DFT results

compound  space group  case  theory  result
Cu1 Ni3 S8  R-3, rhombohedral  neutral missing sulfur atom (VS) (next to 3 Ni and 1 S), 24-atom cell  r2SCAN meta-GGA  density of states within about 0.4 eV of the Fermi level 0.568 states/eV per atom
Mg3 Y1 Zn3  P63/m, hexagonal  -  HSE06 hybrid DFT  calculated band gap 0.00 eV